Simulation summary

| Compound | System | Method | Remark | Harmonic normal-mode frequency [1/cm] |
|---|---|---|---|---|
| α-cristobalite SiO2(101) with 4.9 NH2 per nm² | band of the Hf-N stretch of N bonded to two C and Hf (mixed with the rock of NH2 bonded to Hf and Si; the lower in wavenumber of 2 such; one mode per cell) at the reacting site after the step N-H* + Hf(NEtMe)4 → N-Hf(NEtMe)3* + HNEtMe, 1.6 nm² cell | rev-vdW-DF2 | such values missed their lab check in r2SCAN+rVV10; one of several forms of this termination; the product may have lower forms; less sure, as it couples to atoms that were held | 511 |